First-principles data

* Cd5S4Br2 in No. 115: HSE06+D3 volume per atom 26.6 Å3/atom
* Pt5ZnP in No. 123: r²SCAN phonon-limited resistivity at room temperature along the most conductive direction (r2SCAN) 18.62 uOhm cm, ratio of the largest to the smallest principal resistivity calculated with r2SCAN 1.06, phonon contribution to the electrical resistivity at 77 K (Ziman formula) 3.72 uOhm cm, phonon-limited temperature coefficient of resistivity α (r2SCAN, 300 K) 0.352 % per K, r2SCAN Drude scattering time τ at room temperature 13.5 fs, ħω_p (r²SCAN) 4.37 eV
* Th5ScSi4 in No. 83: r²SCAN frequency of the highest optical mode at q = 0 neglecting LO–TO splitting 324 cm^-1, frequency of the lowest-lying optical mode 66 cm^-1, Sc vibrational wavenumber (in phase with its own images) 152 cm^-1
* BaCd2P2 in No. 164: r²SCAN formation enthalpy -0.76 eV per atom
* Rh2O3 in R-3c: r²SCAN r2SCAN electronic dielectric constant 14.22
* BeB2C2 in No. 57: r²SCAN volume per atom 7.8 Å3/atom
* V7Pt in No. 229: r²SCAN volume per atom 13.3 Å3/atom
* silver nitrate (AgNO3) in No. 11: r2SCAN+rVV10 formation enthalpy -0.30 eV per atom; vs lab value: AgNO3 (Pbca): formation enthalpy -124 kJ/mol (298 K)
* Ti6OsGe in Pm-3: r²SCAN formation enthalpy -0.39 eV per atom
* CsCl-type ScPd: GGA-PBEsol ξ_0 (clean limit) 4417 nm, electron–phonon coupling constant times mean square phonon energy 84 meV², λ_L (clean limit) 35 nm, electron-phonon-coupling-weighted log-average phonon energy 11.1 meV
* GaAlBiSb in No. 160: r2SCAN+rVV10 volume per atom 30.2 Å3/atom
* AlPS4 in I222: HSE computed band gap 3.39 eV